Simulation summary

Dy₂O₃ (Ia3̄), fluorine interstitial defect (Fᵢ); r2SCAN; Bader charge of the F atom in charge state -1: -0.83 e